Simulation summary

Crystal, Space group, Theory, Remark, V/N [Å^3/atom]
barium lanthanum iridium germanide (BaLaIr2Ge2), P4mm, hybrid DFT (HSE06), doubtful: it relaxed to a cell whose proportions differ from the given one's by over 8%, 25.5